| compound | system | theory | remark | ¹⁷O NMR quadrupolar coupling parameter C_Q [MHz] |
|---|---|---|---|---|
| a-InGaZnO$_4$ obtained at a quenching rate of 270 K ps⁻¹ | O atom (bonded to 2 Ga and 1 Zn; 2.94 Å from the defect) at an O vacancy (charge 0; the missing O was bonded to 1 In, 1 Ga and 2 Zn; nearest metals In at 1.6 Å, Zn at 1.8 Å, Ga at 2.3 Å, Zn at 2.8 Å and Ga at 3.4 Å) | HSE06 on r2SCAN geometries | such values missed their lab check; a learned potential made the glass | 5.72 |